DFT results

MnCu$_2$AgSe$_4$ (space group I-42m, tetragonal) | r²SCAN | elastic constant (C11) 70.8 GPa | elastic constant (C12) 57.2 GPa | elastic constant (C13) 56.3 GPa | elastic constant (C33) 68.9 GPa | elastic constant (C44) 14.2 GPa | elastic constant (C66) 17.1 GPa
Bi2CoSnO6 (space group P21/c) | r²SCAN+U | elastic constant (C46) 1.6 GPa
KNdTe4 (space group P4/nbm) | r²SCAN+rVV10 | electron density of states mass 2.5 m_e | effective density of conduction states at 300 K 9.7e+19 per cm³ | distance to the next conduction band 0.20 eV | hole mass 0.39 m_e | hole density of states mass 0.78 m_e | effective density of valence states at 300 K 1.7e+19 per cm³
PtNi$_3$La$_2$As$_4$ (space group P-4m2, tetragonal) | r²SCAN | mean Bader charge (La) 1.59 e | mean Bader charge (Ni) -0.09 e | mean Bader charge (Pt) -0.79 e | mean Bader charge (As) -0.53 e
SrH$_4$P$_2$O$_8$ (space group P1, triclinic) | r²SCAN+rVV10 | mean Bader charge (Sr) 1.71 e | mean Bader charge (H) 0.67 e | mean Bader charge (P) 3.87 e | mean Bader charge (O) -1.51 e
Ni7GaSb2As2 (space group I4/mmm) | r²SCAN | volume 15.2 Å³/atom
InNi$_7$As$_2$ (space group I4/mmm, tetragonal) | r²SCAN | field gradient Vzz (In) -2.47 ×10²¹ V/m² | field gradient's asymmetry (In) 0.00 | quadrupole coupling size (In) 46.1 MHz | highest NQR line (In) 7.68 MHz | field gradient Vzz (As) 1.21 ×10²¹ V/m² | field gradient's asymmetry (As) 0.00
NH4ZrF5·H2O (space group P21/c) | HSE | calculated band gap 8.09 eV
LaSiBO5 (space group P31) | r²SCAN | hydrostatic bulk modulus 143 GPa
Al$_2$HgCl$_8$ (space group C2/c, monoclinic) | r²SCAN+rVV10 | mean Bader basin volume (Hg) 20.1 Å³ | mean Bader basin volume (Al) 4.6 Å³ | mean Bader basin volume (Cl) 32.4 Å³
YHoTl$_2$Se$_4$ (space group P2/m, monoclinic) | r²SCAN+rVV10 shifted to the HSE06 gap (remark: 4f levels left out) | calculated onset above band gap 1.26 eV | onset of direct absorption at 10 per μm 3.47 eV | direct absorption at 589 nm 0.00 per μm | efficiency of an ideal solar cell 0.5 μm thick by direct absorption 3.0 %
KIF6 (space group R-3) | HSE | calculated least direct gap 5.19 eV | calculated band gap with spin-orbit coupling 4.71 eV | calculated least direct gap with spin-orbit coupling 4.73 eV
GaRuSr (space group P4/nmm, tetragonal) | r²SCAN | plasma frequency 3.18 eV | rms Fermi velocity 4.18 ×10⁵ m/s | resistivity times mean free path 20.7 ×10⁻¹⁶ Ω m² | lowest plasma frequency 2.40 eV | highest plasma frequency 3.50 eV | resistivity times mean free path along best axis 17.1 ×10⁻¹⁶ Ω m²
GdNiP (space group P63/mmc) | r²SCAN | nearest neighbours (Ni–P) 2.24 Å | nearest neighbours (Gd–Ni) 2.98 Å | nearest neighbours (Gd–P) 2.98 Å
C$_5$H$_7$N$_3$O$_4$ (space group P-1, triclinic) | HSE | calculated band gap 4.45 eV
Na3Hg2IrO6 (space group C2/m) | r²SCAN | mean Bader charge (Na) 0.88 e | mean Bader charge (Hg) 0.88 e | mean Bader charge (Ir) 2.06 e | mean Bader charge (O) -1.07 e
calcium chloride iodide (space group C2/m, monoclinic) | r²SCAN+rVV10 | electron mass within layers 0.87 m_e | electron density of states mass 2.2 m_e | effective density of conduction states at 300 K 8.4e+19 per cm³ | distance to the next conduction band 0.03 eV | hole mass 1.4 m_e | hole mass within layers 0.96 m_e
Sn$_2$PuTlCl$_8$ (space group P-1, triclinic) | r²SCAN+U | magnetisation 0.15 T
ErMn2Si2 (space group I4/mmm) | r²SCAN | mean Bader charge (Er) 1.60 e | mean Bader charge (Mn) 0.13 e | mean Bader charge (Si) -0.93 e
TiVN2 (space group P4/mmm) | r²SCAN | plasma frequency 3.05 eV | rms Fermi velocity 3.16 ×10⁵ m/s | resistivity times mean free path 18.5 ×10⁻¹⁶ Ω m² | lowest plasma frequency 1.41 eV | highest plasma frequency 3.60 eV | resistivity times mean free path along best axis 13.6 ×10⁻¹⁶ Ω m²
YAgSnS3 (space group P21/m) | r²SCAN shifted to the HSE06 gap | calculated onset above band gap 0.11 eV | onset of direct absorption at 10 per μm 2.71 eV | direct absorption at 589 nm 6.2 per μm | efficiency of an ideal solar cell 0.5 μm thick by direct absorption 22.4 %
CoCu$_2$SiS$_4$ (space group I-42m, tetragonal) | r²SCAN shifted to the HSE06 gap | refractive index at 589 nm (across c) 2.98 | refractive index at 589 nm (along c) 3.08
LiNaSeO$_4$ (space group I-4, tetragonal) | r²SCAN shifted to the HSE06 gap | onset of direct absorption at 1 per μm 6.83 eV | calculated onset above band gap 0.66 eV | onset of direct absorption at 10 per μm 7.19 eV | direct absorption at 589 nm 0.00 per μm | efficiency of an ideal solar cell 0.5 μm thick by direct absorption 0.0 %
V$_4$CrFeO$_{12}$ (space group C2, monoclinic) | r²SCAN+U | bulk over shear modulus 1.74 | longitudinal sound speed 5.91 km/s | transverse sound speed 3.37 km/s | mean sound speed 3.75 km/s | Debye temperature 473 K | minimum lattice thermal conductivity 1.3 W/(m K)